Simulation summary

Q: What does DFT-r2SCAN give for orthorhombic Zr3AgN in Cmcm?
A: The density is 7.41 g/cm³, the energy above competing phases is -9 meV/atom, the cohesive energy is 5.82 eV/atom and the states at Fermi level is 0.66 per eV per atom.

Task: estimate the band alignment in G0W0 (on r2SCAN's bands) result for the (001) surface of monoclinic BiSe2 in C2/m (remark: from the mean of two unlike faces).
Answer: ionisation energy by G0W0 5.41 eV, electron affinity by G0W0 4.33 eV, barrier for holes from CdTe by G0W0 at the most stable face -0.88 eV, limiting barrier from CdTe by G0W0 -0.88 eV and barrier for electrons from CdTe by G0W0 at the most stable face 0.16 eV